Computed values

GaAlNAs in P3m1; PET-OMat-S (machine-learned potential); average volume per atom 17.0 Å3/atom
InSrGe in Pnma, +1% uniaxial strain along [100]; GGA-PBEsol; average volume per atom 26.3 Å3/atom